Computed values

orthorhombic Mn2Fe4CoNi5 (Pmm2), under uniaxial strain of -0.5% in the [010] direction by hybrid DFT (HSE06) => density of states within about 0.4 eV of the Fermi level 0.374 states/eV per atom, spin polarisation near the Fermi level -43.33 %, largest spin moment on one atom 3.752 μB
orthorhombic Be8HfTa3 (Fmmm) by hybrid DFT (HSE06) => density of states within about 0.4 eV of the Fermi level 0.268 states/eV per atom
MoSn3Te8 (P3m1) by DFT-LDA (remark: doubtful) => density of states within about 0.4 eV of the Fermi level 0.709 states/eV per atom, largest spin moment on one atom 1.471 μB
trigonal Li2MgNi3H9 (P-3m1), -1.5% equibiaxial strain in (0001) by TM => density of states within about 0.4 eV of the Fermi level 0.138 states/eV per atom
V2WN3 (P3), +2% biaxial strain in the (0001) plane by DFT-LDA => density of states within about 0.4 eV of the Fermi level 0.664 states/eV per atom
tetragonal Zr2ScFe2Cu (I4mm), ε_biax = +3.6% in the (110) plane, all other strains zero by DFT (r2SCAN) => density of states within about 0.4 eV of the Fermi level 0.612 states/eV per atom, energy relative to the unstrained cell 37.52 meV/atom, mean in-plane stress, positive in tension 9.712 GPa
tetragonal Fe6Cu3PdNi2 (P4/mmm), -1.5% equibiaxial strain in (001) by DFT (PBEsol) => density of states within about 0.4 eV of the Fermi level 0.826 states/eV per atom, spin polarisation near the Fermi level -44.77 %, largest spin moment on one atom 2.671 μB, energy relative to the unstrained cell 4.436 meV/atom, mean in-plane stress, positive in tension -3.862 GPa
trigonal Ba3RuFe2O9 (P-3m1) by OFR2 => density of states within about 0.4 eV of the Fermi level 0.384 states/eV per atom, spin polarisation near the Fermi level 24.31 %, largest spin moment on one atom 3.085 μB
monoclinic Cu3AsSe4 (Pc) by DFT (PBEsol) => density of states within about 0.4 eV of the Fermi level 0.575 states/eV per atom, energy relative to the I-42m order 37.76 meV/atom
tetragonal Zr4MoGa3 (I4/mcm), pressure: 16 GPa by r2SCAN+SOC => density of states within about 0.4 eV of the Fermi level 0.796 states/eV per atom
orthorhombic WNi3 (Pmmn) by DFT (r2SCAN) => density of states within about 0.4 eV of the Fermi level 0.645 states/eV per atom, shear modulus (Hill average) 106.0 GPa, Young's modulus (Hill average) 281.5 GPa, Poisson's ratio (Hill average) 0.328, longitudinal speed of sound in a polycrystal 5.661 km/s, transverse speed of sound in a polycrystal 2.865 km/s
ZnIrBr6 (P-3) by SG4 => density of states within about 0.4 eV of the Fermi level 0.669 states/eV per atom
tetragonal Fe3Pt12Al (P4/mmm), +2.25% equibiaxial strain in (001) by hybrid DFT (HSE06) => density of states within about 0.4 eV of the Fermi level 0.414 states/eV per atom, spin polarisation near the Fermi level -9.72 %, largest spin moment on one atom 3.903 μB
tetragonal Ag2FeCuAs2O8 (P-4) by OFR2 => density of states within about 0.4 eV of the Fermi level 0.193 states/eV per atom, spin polarisation near the Fermi level -78.01 %, largest spin moment on one atom 3.628 μB
Ta2IrAl3 (P63/mmc), at 16 GPa by hybrid DFT (HSE06) => density of states within about 0.4 eV of the Fermi level 0.364 states/eV per atom
hexagonal ReFe6Ge6 (P6/mmm) by SOGGA => density of states within about 0.4 eV of the Fermi level 0.882 states/eV per atom, spin polarisation near the Fermi level -27.38 %, largest spin moment on one atom 1.981 μB
orthorhombic Ta6MoW4Ru (Imm2) by r2SCAN+rVV10 => density of states within about 0.4 eV of the Fermi level 0.540 states/eV per atom
W4Ge3Si5 (Cm), +3.6% biaxial strain in the (010) plane, other dimensions held by DFT-LDA => density of states within about 0.4 eV of the Fermi level 0.230 states/eV per atom
tetragonal Ti3RuCoCu (I4/mmm), I4/mmm-type order, 100% pairs of dissimilar atoms by MS-PBEl => density of states within about 0.4 eV of the Fermi level 0.760 states/eV per atom, spin polarisation near the Fermi level 18.48 %, largest spin moment on one atom 1.223 μB
cubic CrZn12 (Im-3) by HSE12s (remark: not the ground state) => density of states within about 0.4 eV of the Fermi level 0.287 states/eV per atom, spin polarisation near the Fermi level 2.77 %, largest spin moment on one atom 3.933 μB
rhombohedral Mg2ScWO6 (R3), R3-type order, 100% pairs of dissimilar atoms by DFT (PBEsol) => density of states within about 0.4 eV of the Fermi level 0.541 states/eV per atom
cubic FeZn6 (Fm-3m), moments aligned ferromagnetically by MS2 => density of states within about 0.4 eV of the Fermi level 0.303 states/eV per atom, largest spin moment on one atom 1.725 μB
monoclinic Co3PtPd3Al (C2/c) by hybrid DFT (HSE06) => density of states within about 0.4 eV of the Fermi level 0.289 states/eV per atom, spin polarisation near the Fermi level -21.81 %, largest spin moment on one atom 2.337 μB
cubic IrO2 (Pa-3) by optB86b-vdW => density of states within about 0.4 eV of the Fermi level 0.628 states/eV per atom
Sn9Si7 (P3m1), at 6 GPa by SCAN => density of states within about 0.4 eV of the Fermi level 0.155 states/eV per atom
orthorhombic Ir3CuZn4 (Fmmm) by DFT (r2SCAN) => density of states within about 0.4 eV of the Fermi level 0.395 states/eV per atom
tetragonal Pt2P (P4/mmm) by hybrid DFT (HSE06) => density of states within about 0.4 eV of the Fermi level 0.290 states/eV per atom
orthorhombic Ta12RhAuSb2 (Pmm2), +1.6% equibiaxial strain in (001) by r2SCAN+SOC => density of states within about 0.4 eV of the Fermi level 0.755 states/eV per atom, energy relative to the unstrained cell 12.37 meV/atom, mean in-plane stress, positive in tension 6.702 GPa
orthorhombic ordered Ir2Si0.5Ge0.5 (Pmn21), +5.4% shear deformation between [100] and [001] by HISS => density of states within about 0.4 eV of the Fermi level 0.298 states/eV per atom, energy relative to the unstrained cell 16.59 meV/atom, shear stress 7.149 GPa
rhombohedral BaMnFeP2O8 (R3) by DFT (r2SCAN) (remark: not the ground state; doubtful: two programs disagree under PBEsol) => density of states within about 0.4 eV of the Fermi level 0.208 states/eV per atom, spin polarisation near the Fermi level -99.98 %, largest spin moment on one atom 4.505 μB
Lu6Se5 (C2/m) by hybrid DFT (HSE06) => density of states within about 0.4 eV of the Fermi level 0.454 states/eV per atom
Cu4PbSiS4Se2 (Cm), -3.6% biaxial strain in the (001) plane by TASK => density of states within about 0.4 eV of the Fermi level 0.328 states/eV per atom